Computed values

Formula; Symmetry; Method; Density of states within about 0.4 eV of the Fermi level [states/eV per atom]
L11 CuNi; R-3m; TPSS; 1.083